Computed values

Hf₃TiS₄Se₄ [P3m1], V(Se) (q = 0) (site 3 of 4), 48-atom cell | PBEsol0 | calculated largest gap near E_F: 0.265 eV | calculated gap between the highest occupied and lowest unoccupied levels: 0.000 eV | cell spin magnetic moment: 2 μ_B | max. atomic spin moment m_s: 0.538 μ_B